First-principles data

Calculations on a neutral N interstitial in Mn5Fe3 (Cmmm) (32-atom cell) with r2SCAN (remark: doubtful: the cell may not be fully relaxed) yield a largest shift of a host atom of 0.080 Å.

With PBEsol, we obtain for Co3 In3 Ni4 (P2/m, no. 10) a magnetic moment of 0.56 μB/atom.